Computed values

| Crystal | Space group | Case | Method | γ_surf [J/m2] |
|---|---|---|---|---|
| cubic F6 Fr2 Lu1 Rb1 (1 1 0) | Fm-3m | t_film = 6.8 Å | r2SCAN | 0.27 |